Crystal & Space group & Case & measured & Method & Remark & Result \\
\hline
LaPbO2Cl (001) surface & P21/m & film 15.8 angstroms in thickness & - & PBEsol+D3 & - & electron affinity 1.85 eV \\
KV2Cl6 & P-31m & - & - & LDA & - & density of states within about 0.4 eV of the Fermi level 0.669 states/eV per atom; spin polarisation near the Fermi level 100 %; largest spin moment on one atom 2.306 μB \\
BaAgBiS3 & P21/m & neutral Ba-on-Bi antisite, 24-atom cell & - & optB88-vdW & doubtful & net spin moment of the cell 0.245 μB; largest spin moment on one atom 0.031 μB \\
Sc2Al3Si2 & C2/m & - & - & HSE06 & - & density of states within about 0.4 eV of the Fermi level 0.253 states/eV per atom \\
Sc2RuZn4 & P4/nmm & (100) surface, 16.7 Å film & - & r2SCAN+SOC & - & density of states within about 0.2 eV of the Fermi level 0.242 states/eV per atom \\
YZr3C2S2 (11-20) surface & P3m1 & film 8.6 angstroms in thickness & - & PBEsol & - & surface energy 2.17 J/m2 \\
CaMgIn & Pnma & - & - & r2SCAN & - & density of states within about 0.4 eV of the Fermi level 0.567 states/eV per atom \\
Sr3Au4Cu2 & C2/m & Mn-for-Cu substitution, substituted fraction x = 1/6 & - & BEEF-vdW & - & density of states within about 0.4 eV of the Fermi level 0.445 states/eV per atom; spin polarisation near the Fermi level -14.25 %; net spin moment of the cell 3.979 μB; largest spin moment on one atom 3.967 μB \\
ReB2-type ruthenium diboride (10-10) surface & - & film 7.5 angstroms in thickness & - & MGGAC & doubtful & density of states within about 0.2 eV of the Fermi level 0.260 states/eV per atom \\
AuIn2 & Fm-3m & Bi-for-In substitution, substituted fraction x = 1/16 & - & vdW-DF-C09 & doubtful: it includes the strain energy of another functional's geometry & substitution energy 0.45 eV \\
Zr6Ni2Si5Ge & P1 & widely separated impurity pair & - & HSE06 & doubtful: it includes the strain energy of another functional's geometry & interaction energy of the pair (negative for attraction) 0.002 eV \\
bismuth telluride & R3m & 2D form, thickness of 3 layers & Bi2Te3 (R-3m): ionisation energy = 5.3 eV (photoemission threshold) & LDA & doubtful & ionization energy 5.12 eV \\
Pt9Sn2Sb & P4/mmm & neutral native Sn interstitial, 24-site supercell, all Δμ = 0 relative to the elemental phases & - & r2SCAN & doubtful & defect formation energy 8.12 eV \\
YZrAs (100) surface & P4/nmm & film 6.1 angstroms in thickness & - & PET-OMAD-S (machine-learned potential) & - & surface energy 1.43 J/m2 \\
Pb3CdTe4 & Cmmm & Li-for-Pb substitution (site 2 of 2), substituted fraction x = 1/12 & - & HSE06 & doubtful: it includes the strain energy of another functional's geometry & substitution energy -0.38 eV \\
AgCuNiSn (010) surface & P21/m & film 4.3 angstroms in thickness & - & vdW-DF2 & - & density of states within about 0.2 eV of the Fermi level 0.631 states/eV per atom \\
MnNi4Ge (100) surface & C2/m & film 3.7 angstroms in thickness & - & PBEsol & - & net moment 0.87 μB/atom \\
ordered SnS0.25Se1.75 & Cm & 2D form, 1 ML & - & r2SCAN+D3(BJ) & doubtful & ionization energy 6.31 eV \\
Ba2LaTi2O7 & I4/mmm & neutral O-site vacancy (site 2 of 3), 24 atoms per supercell & - & r2SCAN & - & density of states within about 0.4 eV of the Fermi level 0.314 states/eV per atom \\
IrAl3 (010) surface & Cmcm & film 9.5 angstroms in thickness & - & LDA & - & work function 4.42 eV \\
Ag2SnSe3 & Cm & neutral Se-site vacancy (next to 2 Ag and 2 Sn), 36-site supercell, all Δμ = 0 relative to the elemental phases & - & PBEsol & - & defect formation energy 1.57 eV \\
Ga3AlAsSb3 & P1 & neutral Al-site vacancy, 32-site supercell, all Δμ = 0 relative to the elemental phases & - & PET-OMat-S (machine-learned potential) & - & defect formation energy 1.99 eV \\
ZnAlNO & Pca21 & - & - & N12-SX & - & median energy of the optical transitions 10.89 eV \\
Zr2V3Ir & P63/mmc & Hf-for-Zr substitution, Hf doping level: 25% & - & TM & - & density of states within about 0.4 eV of the Fermi level 1.007 states/eV per atom \\
RbGaSbH & P3m1 & - & - & HSE06 & - & energy of formation -0.38 eV/atom \\
Li2PdI6 & - & K-for-Li substitution in a sheet, substituted fraction x = 1/8 & - & TM & - & calculated widest gap near the Fermi level 0.949 eV; calculated gap between filled and empty levels 0.949 eV \\
Zr4CoCu3 & Pmm2 & - & - & HSE03 & - & density of states within about 0.4 eV of the Fermi level 0.811 states/eV per atom \\
HfTiTaPd (110) surface & P4mm & film 4.6 angstroms in thickness & - & HSE06 & - & density of states within about 0.2 eV of the Fermi level 0.523 states/eV per atom \\
ordered Sn0.5Ge0.5Te (010) surface & Cm & film 4.3 angstroms in thickness & - & SevenNet-l3i5 (machine-learned potential) & - & surface energy 0.16 J/m2 \\
CrSb3S8 & R-3m & - & - & rVV10 & - & net moment 0.13 μB/atom \\
SrAg2Si2 & I4/mmm & neutral Ag-on-Si antisite, 25-site supercell, all Δμ = 0 relative to the elemental phases & - & LDA & doubtful: it includes the strain energy of another functional's geometry & defect formation energy 0.77 eV \\
Rb2CuF5 & P4/mmm & neutral native Cu interstitial, 32-site supercell, all Δμ = 0 relative to the elemental phases & - & r2SCAN & - & defect formation energy -2.32 eV \\